ordered GeTe0.5Se0.5 in Pmc21, orthorhombic, uniaxially strained by -3.6% along [100] by GW (G₀W₀@PBE) -> calculated smallest direct gap 0.879 eV
AlB2N3 in P-6m2, hexagonal, pressure: 4 GPa by PBE+D3(BJ) -> volume 9.5 Å³ per atom
ordered Ta0.5Nb0.5Bi in Imm2, orthorhombic by PBE -> energy of formation 0.47 eV per atom
ordered Hf0.2Ti0.8Se2 in P-3m1, trigonal, under biaxial strain of -0.8% in the (0001) plane by PBE+D3(BJ) -> strain normal to the (0001) plane 0.368 %
ordered Zr0.5Hf0.5O2 in P-4m2, tetragonal, under biaxial strain of -1% in the (001) plane by GW (G₀W₀@PBE) -> calculated smallest direct gap 6.026 eV
ordered In0.5Al0.5P in P-4m2, tetragonal, uniaxial [001] strain of +2.4%, laterally clamped by PBEsol -> mean distance to the nearest neighbour 2.440 Å, shortest distance from Al to its first shell of neighbours 2.404 Å, longest distance from Al to its first shell of neighbours 2.404 Å
K3GaSe3 in P21/c, monoclinic, under biaxial strain of -4.5% in the (010) plane by WC -> calculated band gap 2.08 eV
MgZn3O4 in Cm, -2.4% biaxial strain in the (100) plane by MACE-MPA-0 (machine-learned potential) -> energy relative to the unstrained cell 9.838 meV/atom, mean in-plane stress, positive in tension -5.448 GPa